Calculated properties

When TiV2Mo (Fm-3m) is calculated with r2SCAN, the computed band gap E_g is 0.0 eV.
We ran LDA on the PtNi2Si4 (11-20) surface (No. 166) (thickness t = 3.7 Å) and found that its work function Φ is 5.1 eV.
We ran PBEsol on In5NAs3Sb (No. 8) and found that its formation energy is 0.0 eV per atom.
When the Zn_Hg defect (site 2 of 3) in Ag4Hg3Sn2Se9 (No. 1) (1-in-6 replacement) is calculated with CAM-B3LYP+SOC (remark: doubtful), the computed largest gap near E_F is 2.990 eV and the computed gap between the highest occupied and lowest unoccupied levels is 2.990 eV.
When RbTlS (No. 12) is calculated with HSE06, the computed band gap E_g is 2.1 eV.
We ran MS2 on the (10-10) surface of BaMg2FeH8 (P-3m1) (7.8 Å film) and found that its electron affinity χ is 1.8 eV.
When the neutral V_O defect (site 2 of 14) in alpha-YDS (44-atom host supercell, chemical potentials taken from the elemental phases) is calculated with SevenNet-0 (machine-learned potential), the defect formation enthalpy ΔH_f is 5.5 eV.
We ran HSE06 on the ZrPd4Al3 (10-10) surface (No. 166) (thickness t = 6.3 Å) (remark: doubtful: it includes the strain energy of another functional's geometry) and found that its E_surf is 1.6 J/m².